{"compound": "AlIrRuTi", "space_group": "#99", "system": "+2% uniaxial deformation along [110]", "method": "DFT-PBEsol", "volume [Å³/atom]": 14.0}
{"compound": "BFN (Ba₂FeNbO₆)", "space_group": "#123", "method": "DFT-PBEsol", "remark": "not the ground state", "transverse speed of sound in a polycrystal [km/s]": 3.659, "elastic Debye temperature [K]": 513.3}